DFT results

With ωB97M-V//ωB97X-D3(BJ), we obtain for the gas-phase dissociation Ir(chd)⁺ → Ir + chd⁺ (chd: 1,3-cyclohexadiene) (remark: not checked against measurements; unsure, as CCSD(T) disagrees; includes a large, rough spin-orbit shift) an energy of dissociation at 0 K of 4.04 eV.